| Compound | Case | Method | Remark | Result |
|---|---|---|---|---|
| α-cristobalite SiO2(101) with 4.9 single silanols per nm² | reaction O-AlEt2* + OH → O-AlEt(OH)* + Et (ligand's substitution by a radical; following O-H* + AlEt3 → O-AlEt2* + C2H6; the grafted Al is bonded to one O and one OH of the surface), 1.63 nm² cell | ωB97M-V//r2SCAN+rVV10 | not checked against measurements | reaction energy with both reactants and products at infinite separation -2.35 eV; energy of the separated products relative to the separated reactants, at the best site found -2.58 eV; ΔE_rxn from the separated reactants to the adsorbed products, prior to desorption -2.69 eV; desorption energy of the gas-phase product 0.33 eV |
| adsorbed SiHCl3 → adsorbed SiHCl2 + adsorbed Cl on Co/Si-terminated CoSi(100) bearing 1.3 iPr-amd ligands per nm² | 1.56 nm² cell, iPr-amd: N,N'-diisopropylacetamidinate | optB88-vdW//rev-vdW-DF2 | not checked against measurements | reaction energy for separately adsorbed reactants and products -1.50 eV |
| amorphous SiBCN with 8 at.% H (Si28B24N54C8H10 model) | reaction B-C + HBr → B-Br + H-C of one molecule with one B-C bond, at one 1.61 Å bond picked for a low transition state and for a low product, with the attacked B bonded to 2 N and 1 C, and the leaving C to 4 B at angles of 109°, 111° and 118° to the bond | PBE0-D3(BJ) on r2SCAN+rVV10 geometries | the same calculation in r2SCAN+rVV10 missed its lab check on reaction energies; the glass is a bond-switching model; this glass's gap and easiest reactions may be those of defects | energy change on reaction, starting from the free gas and the gas-free glass (negative when favoured) -1.64 eV |
| the reaction AlH(CH3)2* → Al(CH3)2* + H* on Al-terminated θ-CuAl2(001) precovered with 3.8 (Cp) per nm² | 1.83 nm² cell | r2SCAN+rVV10//rev-vdW-DF2 | this method puts whole depositions too far uphill; the surface itself rearranges; an adsorbed state may be short-lived; the search may have missed a lower arrangement of the layer | reaction energy for separately adsorbed reactants and products 0.45 eV |
| Si(100)-(2×1), with one H on each dimer atom | etch step (*Si)SiBr3 + Br2(g) → *SiBr + SiBr4(g) (Br2 breaking the last Si-Si back bond; once the site has reacted with 2 HBr), 1.18 nm² cell | rev-vdW-DF2//r2SCAN+rVV10 | not checked against measurements; may include the relief of strain in an etched pit | E_rxn (non-interacting products minus non-interacting reactants) -2.17 eV |
| mono-H-terminated Ge(110), one H per top-layer Ge | etch step (*Ge)(*GeH)GeCl2 + Cl(g) → (*GeH)GeCl3 + *Ge• (Cl• breaking the Ge-Ge back bond; once the site has reacted with 1 HCl), 1.36 nm² slab cell | RPBE//r2SCAN+rVV10 | not checked against measurements; without the halogen atom's spin-orbit coupling | E(product) − E(separated reactants) -2.81 eV |
| otherwise unpassivated InN(10-10) surface | reaction Al(CH3)2* → AlCH3* + CH3* (decomposition of an adsorbed fragment; the group's CH3 moves to a surface In atom that is three or more bonds from its site, and its Al atom bonds to a surface N atom that is two bonds from its site) at two bonded surface atoms (In-H and N-Al(CH3)2), in-plane supercell area 1.61 nm² | rev-vdW-DF2//r2SCAN+rVV10 | not checked against measurements; the initial surface has a lower form | energy change of the reaction -0.44 eV; ΔEr to the product at the lowest-energy site found -0.92 eV |
| surface reaction CH2CH(CH2)O_ads → CH2CHCH2_ads + O_ads on single-crystal Ir(100) | - | RPBE//rev-vdW-DF2 | not checked against measurements | reaction energy for separately adsorbed reactants and products -0.32 eV |
| reaction Al(N(CH3)2)(iPr-amd)* → Al(N(CH3)2)* + iPr-amd* on Al-terminated Ni2Al3(10-11) | iPr-amd: N,N'-diisopropylacetamidinate | r2SCAN+rVV10//rev-vdW-DF2 | this method puts whole depositions too far uphill | reaction energy for separately adsorbed reactants and products -0.23 eV |
| amorphous-phase La2Si2O7 | reaction La-O + HCl → La-Cl + H-O of one molecule with one La-O bond, lowest-lying among such bonds considered | r2SCAN on r2SCAN+rVV10 geometries | the same calculation in r2SCAN+rVV10 missed its lab check on reaction energies; a learned potential made the glass; the search is unsure in glasses with a metal; the attacked bond doesn't fully break | energy change on reaction, starting from the free gas and the gas-free glass (negative when favoured) -1.58 eV |
| reaction Al(CH3CH(CH2)CH3)(iPr-amd)* → Al(CH3CH(CH2)CH3)* + iPr-amd* on Al-terminated NiAl(100) | iPr-amd: N,N'-diisopropylacetamidinate | RPBE//rev-vdW-DF2 | this method puts whole depositions too far uphill | reaction energy for separately adsorbed reactants and products -1.26 eV |
| reaction acac* → CH3C(O)CHC(CH2)O* + H* on Al/Cu-terminated η2-CuAl(001) (axes b < c < a) | acac: acetylacetonate | RPBE//rev-vdW-DF2 | not checked against measurements | reaction energy for separately adsorbed reactants and products -0.21 eV |
| the reaction SiCl2OCH3* → SiClOCH3* + Cl* on Si-terminated ZrSi2(021) (axes c < a < b) | - | RPBE//rev-vdW-DF2 | not checked against measurements | reaction energy for separately adsorbed reactants and products -0.36 eV |
| the reaction Ru(dmpd)* → Ru* + dmpd* on Ru(10-15) precovered with 13.3 O per nm² | 1.35 nm² cell, dmpd: 2,4-dimethylpentadienyl | optB88-vdW//rev-vdW-DF2 | this method puts whole depositions too far uphill; the layer rearranges into a higher form than its reference, and a lower one may exist; the search may have missed a lower arrangement of the layer | reaction energy for separately adsorbed reactants and products 0.98 eV |
| surface reaction Rh(CH2CHCH2)3* + O* ⟶ Rh(CH2CHCH2)2(CH2CHCH)* + OH* on the Rh(111) slab | - | optB88-vdW//rev-vdW-DF2 | this method puts whole depositions too far uphill | reaction energy for separately adsorbed reactants and products -1.50 eV |
| TaNI4* dissociation to TaNI3* + I* over ε-TaN(10-11) with N termination | - | RPBE//rev-vdW-DF2 | this method puts whole depositions too far uphill | reaction energy for separately adsorbed reactants and products -1.52 eV |
| hydroxylated α-Al2O3(1-102), with 4.1 terminal OH and 4.1 bridging OH per nm² | reaction O-H* + TiCl4 → O-TiCl3* + HCl (first ligand exchange), 1.22 nm² cell | r2SCAN+rVV10 | not checked against measurements; other bonds change too | E_rxn (non-interacting reactants to non-interacting products) -1.73 eV |
| SiH2I2* → SiH2I* + I* on the Si-terminated C54 TiSi2(111) surface with 5.9 I/nm² preadsorbed | slab cell with a surface area of 1.36 nm² | optB88-vdW//rev-vdW-DF2 | not checked against measurements; the surface itself rearranges; the layer has a lower arrangement that the search missed | reaction energy for separately adsorbed reactants and products 0.15 eV |
| dissociation of SiHBr* into SiBr* and H* on the Si-terminated HfSi(210) surface (lattice parameters b < c < a) | - | RPBE//rev-vdW-DF2 | not checked against measurements | reaction energy for separately adsorbed reactants and products 0.20 eV |
| chlorinated (-111) facet of m-HfO2 carrying 9.2 Cl per square nanometre | ligand transfer Cl* + Zn(C2H5)2 → C2H5* + ZnCl(C2H5), which hands C2H5 to a top Hf atom (originally bonded to 4 O and 3 Cl), 1.31 nm² slab cell | ωB97M-V//r2SCAN+rVV10 | not checked against measurements; a far lower form of the product probably exists; includes the strain of a crowded layer; the product has a lower form | energy of the separated products relative to the separated reactants 0.92 eV |
| surface reaction ZnF2_ads → ZnF_ads + F_ads on single-crystal Pt(111) | - | r2SCAN+rVV10//rev-vdW-DF2 | this method puts whole depositions too far uphill | reaction energy for separately adsorbed reactants and products 0.19 eV |
| surface reaction SiH3SiH2_ads → SiH3_ads + SiH2_ads at the Si/Ti-terminated (0001) surface of Ti5Si3 | - | RPBE//rev-vdW-DF2 | not checked against measurements; the program warned about an electronic state | reaction energy for separately adsorbed reactants and products -0.76 eV |
| otherwise clean Si0.5Ge0.5(001)-2×1, strained to the lattice of Si (−2.0%) | reaction SiH2Cl* → SiH2* + Cl* (decomposition of an adsorbed fragment; the group's Cl moves to a surface Si atom that is three or more bonds from its site, and its Si atom bonds to a surface Si atom that is two bonds from its site) at the two atoms of one dimer (Si-SiH2Cl and Si-Cl), 2.36 nm² cell | r2SCAN+rVV10 | not checked against measurements; a state with two lone dangling bonds may have a lower, spin-polarized form; one random arrangement of the alloy; the reference surface relaxed to a lower form | energy change of the reaction -0.59 eV |
| breakdown of SiBr(CH3)3 already adsorbed on tungsten (110) into SiBr(CH3)2* and CH3* | - | rev-vdW-DF2 | not checked against measurements | reaction energy for separately adsorbed reactants and products 0.88 eV |